Calculated properties

DFT (r2SCAN) predicts that Y2Cr4Al3C3 (yttrium chromium aluminum carbide) (C2/c, no. 15) has an elastic constant (C11) of 282 GPa, an elastic constant (C12) of 52.9 GPa, an elastic constant (C13) of 58.9 GPa, an elastic constant (C22) of 277 GPa, an elastic constant (C23) of 62.3 GPa and an elastic constant (C33) of 230 GPa.

DFT (r2SCAN) gives LaAu4Ga3 intermetallic (P4/mmm, no. 123) an elastic constant (C11) of 140 GPa, an elastic constant (C12) of 59.6 GPa, an elastic constant (C13) of 87.1 GPa, an elastic constant (C33) of 167 GPa, an elastic constant (C44) of 19.4 GPa and an elastic constant (C66) of 15.8 GPa.